At the transition-state theory on r2SCAN+rVV10 (no better than guessing on published processes) level, the initial uptake of tricarbonyl(trimethylenemethane)ruthenium after the inhibitor HCOOH (100 Pa; a layer with a one-molecule gap in each cell wherever it stays) on pristine TiN(100) against an amorphous SiO2 surface carrying 4.1 OH groups per nm² (precursor at 10 Pa) (remark: this method missed its lab check on sticking probabilities; first steps on ideal surfaces, not a film's selectivity; one patch of a glass that a learned potential made; the limits are for a further step that takes 1 s or no time; the reference surface relaxed to a lower form; the slab has a lower form; this approach missed its lab check on selectivity; uptake on SiO2 is rough; uptake on TiN(100) may be too low) shows a lower limit of log10(uptake rate on TiN(100) / uptake rate on SiO2) at 150 °C of -3.3, a lower limit of log10(uptake rate on TiN(100) / uptake rate on SiO2) at 250 °C of -3.0, a lower limit of log10(uptake rate on TiN(100) / uptake rate on SiO2) at 350 °C of -2.6, an upper bound on log10(r_TiN(100)/r_SiO2) at 150 °C of 6.2, an upper bound on log10(r_TiN(100)/r_SiO2) at 250 °C of 7.0 and an upper bound on log10(r_TiN(100)/r_SiO2) at 350 °C of 5.8.